Task: estimate the HISS result for tetragonal MnFe8Co3Ni4 [P4mm].
Answer: DOS within ~0.4 eV of E_F 0.413 states/eV per atom, spin polarisation in the vicinity of the Fermi level -50.34 % and largest atomic spin magnetic moment 3.174 μ_B

Task: estimate the PBEsol result for the (110) surface of Y3ScIn4 [P4/mmm] (12.9 Å film).
Answer: vacuum work function 3.71 eV

Task: estimate the r2SCAN result for the cubic LaAgInGa (110) surface [F-43m] (7.5 Å thin film) (remark: doubtful).
Answer: vacuum work function 3.69 eV

Q: What does vdW-DF2 give for the orthorhombic InAl2NP2 (100) surface [Imm2] (3.8 Å thin film)?
A: The E_vac − E_VBM is 5.84 eV.

Task: estimate the PBEsol result for a Nb_Ta center in rhombohedral Ti2TaRu4Al [R3m] (substitution level 1/4).
Answer: substitutional energy 0.32 eV

Q: What does mBEEF give for monoclinic TiNbCo16 [C2/m] (remark: doubtful: it includes the strain energy of another functional's geometry)?
A: The ΔE_f is -0.12 eV/atom.

Task: estimate the r²SCAN+SOC result for an As_Ti center in B2 TiRu [Pm-3m] (substitution level 1/16).
Answer: substitutional energy 0.92 eV

Q: What does HSE06 give for an As_Si center in hexagonal Y2PtSi3 [P6/mmm] (substitution level 1/12)?
A: The DOS within ~0.4 eV of E_F is 0.260 states/eV per atom.

Task: estimate the PBEsol result for a V_Sr^{0} center in tetragonal SrRhGa6 [P4/mmm] (32-atom supercell).
Answer: DOS within ~0.4 eV of E_F 0.380 states/eV per atom

Q: What does PET-MAD-S 1.6 (machine-learned potential) give for Br substituting for Te (site 1 of 7) in TiMo3STe7 [Pm] (1 in 14) (remark: doubtful: it includes the strain energy of another functional's geometry)?
A: The substitutional energy is 0.22 eV.

Q: What does vdW-DF-cx give for a Ca_Ba center in orthorhombic Ba2Au4Ga3Sb [C222] (substitution level 1/6) (remark: doubtful: it includes the strain energy of another functional's geometry)?
A: The substitutional energy is 0.60 eV.

Task: estimate the PET-OMat-S (machine-learned potential) result for orthorhombic CuAgP2Se2 [Pmc2_1].
Answer: ΔE_f -0.08 eV/atom

Q: What does r²SCAN+rVV10 give for orthorhombic TiCo [Pnma]?
A: The calculated VBM–CBM gap is 0.00 eV.
Experimentally, TiCo (Pm-3m) has a band gap of 0 eV (a metal, no gap).

Task: estimate the RS-DDH result for a Pt_Cu center in trigonal CsCu3O2 [P-3m1] (5.56% Pt-doped) (remark: doubtful: a missing or small moment may come from starting with too little spin, or none).
Answer: calculated maximum bandgap in the neighbourhood of the Fermi energy 2.404 eV, calculated energy gap between occupied and unoccupied states 0.000 eV, net spin magnetic moment per cell 0.000 μ_B and largest atomic spin magnetic moment 0.000 μ_B

Q: What does HSE06 give for the tetragonal Fr2TaOCl5 (100) surface [I4mm] (7.1 Å thin film)?
A: The CBM depth below vacuum is 3.27 eV.

Q: What does PBEsol give for the tetragonal U2SbN2 (100) surface [I4/mmm] (5.7 Å thin film)?
A: The surface formation energy is 1.64 J m⁻².